Computed values

Q: What does HSE06 hybrid DFT give for double perovskite YNMO (temperature: 300) (remark: without scattering by spins)?
A: The lattice thermal conductivity (LTC) along the highest-LTC direction, HSE06-BTE, 300 K is 7.60 W/m-K, the average lattice thermal conductivity without isotope scattering at 300 K from the Boltzmann transport equation using HSE06 is 7.20 W/m-K, the a-axis lattice thermal conductivity at 300 K (BTE, HSE06) is 7.28 W/m-K, the bb component of the lattice thermal conductivity tensor at 300 K (BTE with HSE06 force constants) is 6.73 W/m-K and the lattice part of the thermal conductivity parallel to c at 300 K (Boltzmann transport theory, HSE06 hybrid DFT) is 7.30 W/m-K.

Task: estimate the r2SCAN+rVV10 result for PrBi (space group Fm-3m) (remark: 4f moments left out).
Answer: net magnetization 0.00 μB per atom

Q: What does Boltzmann equation in the hybrid HSE06 give for tetragonal strontium nickel molybdate (space group I4/m)?
A: The κC/(κP + κC) at 300 K (phonon BTE, HSE06) is 18.70 % and the mean fractional phonon linewidth ⟨Γ/ω⟩ at T = 300 K from HSE06 is 3.9 %.

Task: estimate the r2SCAN meta-GGA result for tetragonal V₃Au₂ (space group I4/mmm).
Answer: current spin polarization P (majority minus minority) 0.00 %, minimum plasma frequency over all directions 2.75 eV, largest principal plasma frequency 4.07 eV, ρλ 13.2 10⁻¹⁶ Ω m², ρλ along the best axis 10.7 10⁻¹⁶ Ω m² and ρλ figure of merit along the least favorable axis 24.2 10⁻¹⁶ Ω m²

Q: What does r2SCAN, at 300 K with vibrations give for orthorhombic NiMnFeS₄ (space group Imma)?
A: The r2SCAN volume at 300 K including vibrational effects is 17.20 Å³/atom.

Task: estimate the r2SCAN meta-GGA result for D03 FeCo₃.
Answer: elastic shear modulus 104 GPa and Young's modulus 267 GPa

Q: What does phonons at Γ and the response to a field (r2SCAN+rVV10) give for Mg2ZnAs2 (space group P3m1) (temperature: 900, bands: hse06, carriers: holes, doping: 19)?
A: The static dielectric constant εs (AMSET input) is 24.7 and the effective PO phonon energy ħω_PO is 30 meV.

Task: estimate the r2SCAN meta-GGA result for a (110)-oriented surface of tetragonal Ba₅AlI₄ (space group I4/m).
Answer: WF 1.86 eV